Simulation summary

r2SCAN+rVV10 run on MoS2 stack of 6 layers with layer stacking AbA BcB CaC AbA CaC BcB, sites lettered from the bottom, site order: bottom to top, uppercase = anion (remark: not checked against measurements) finished: share of the valence band maximum on layer 6 from the bottom = 3 %, conduction band minimum relative to the vacuum above (at K) = -4.440 eV, share of the conduction band minimum on layer 1 from the bottom = 100 %, share of the conduction band minimum on layer 2 from the bottom = 0.00 %, share of the conduction band minimum on layer 3 from the bottom = 0.00 %, share of the conduction band minimum on layer 4 from the bottom = 0.00 %